[DFT (LDA)] Fe3Mn2 (100) in C2/m, slab thickness = 5.7 Å: magnetic moment = 2.35 μ_B/atom
[mTASK] AlNi4Y2Si3 in P-4m2, neutral Al-on-Y antisite defect, 30-atom supercell: density of states N(E) averaged over approximately E_F ± 0.4 eV = 0.482 states/eV per atom